First-principles data

Pb3Hg3S4Te2 in P3m1 / MACE-MPA-0 (machine-learned potential) / atomic volume: 35.4 Å3/atom